Simulation summary

We ran r2SCAN with spin–orbit coupling on double perovskite UCaSr2O6 and found that its SOC-induced valence-band spin splitting is 0.00 meV, its coefficient α of the SOC-induced valence-band spin splitting is 0.00 eV Å, its conduction-band spin splitting is 0.00 meV and its spin-splitting parameter α of the conduction band is 0.00 eV Å.